First-principles data

## Cp-covered N/Ti-terminated TiN(100), 1.07 nm² cell
r2SCAN+rVV10//rev-vdW-DF2 results
remark: not checked against measurements; a forced packing, past saturation
mean energy of formation per adsorbate from CH₄(g) and H₂(g) at 4.7 per nm²: 6.36 eV
mean energy of formation per adsorbate from CH₄(g) and H₂(g) at 5.6 per nm²: 6.87 eV

## dried non-crystalline SiO₂ with strained, surface-exposed Si and an areal density of 1.4 free OH per nm², band of the bend of OH bonded to Si (mixed with the Si-O stretch of OH bonded to Si; one mode per cell) at the reacting site before the step O-H* + SiMe3(NMe2) → O-SiMe3* + HNMe2, 1.5 nm² cell
DFT (PBEsol) results
remark: not checked against measurements; one small patch, and a learned potential made the glass
infrared band strength per cell for out-of-plane polarisation: 54 km/mol

## gas-phase dissociative ionization e⁻ + HfCl2(NMe2) → HfCl2⁺ + NMe2 + 2 e⁻
r2SCAN-D4//ωB97X-D3(BJ) results
remark: not checked against measurements
minimum energy thermochemically required for the reaction at 0 K: 11.50 eV

## reaction Al(C2H5)(Cp)* → Al(Cp)* + C2H5* on Al-terminated RuAl(100)
optB88-vdW//rev-vdW-DF2 results
remark: this method puts whole depositions too far uphill
ΔE_rxn (species adsorbed separately): 0.37 eV

## diamond cubic Si (Fd-3m), interstitial C next to interstitial O, in its lowest form at each charge
DD-r2SCAN results
lowest principal elastic dipole moment at charge 0 (positive sign: defect expands the lattice): -1.7 eV
intermediate principal elastic dipole component, charge 0 (sign convention: positive = expansive): 6.0 eV
largest principal value of the elastic dipole tensor in charge state 0 (positive for lattice expansion): 23.9 eV

## the gas-phase dissociation GeMe2(OH)2⁺ → GeMe(OH)2 + CH3⁺
ωB97M-V//ωB97X-D3(BJ) results
remark: not checked against measurements
D(0 K): 3.59 eV

## Al2 Lu1 (Fd3̄m, no. 227), Al–Lu vacancy pair
DFT (r2SCAN) results
remark: not checked against measurements
pair binding energy (energy cost of separating the pair) for Al vacancy and Lu vacancy: 0.25 eV

## monoclinic ZrO2 (P21/c), interstitial Si
r2SCAN with HSE06 band edges results
remark: a lower state may be missing; an unsure finite-size correction; the host's gap may be too narrow
(4+/2+) defect level above the top of the valence band: 3.42 eV
(4+/2+) defect level below the bottom of the conduction band: 1.79 eV